Calculated properties

Al<sub>4</sub>NP<sub>3</sub> in Pm-3m, cubic by vdW-DF3-opt2 => volume 14.5 Å^3/atom